SrCaAu2Ga2 [P-3m1], +0.75% uniaxial strain along [1-100] by mBEEF -> density of states within about 0.2 eV of the Fermi energy 0.562 states/eV per atom, stress along the uniaxial loading direction (positive for tension) 1.285 GPa
AsMg2Ni3 [R-3m] by MS-PBEl -> density of states within about 0.2 eV of the Fermi energy 0.510 states/eV per atom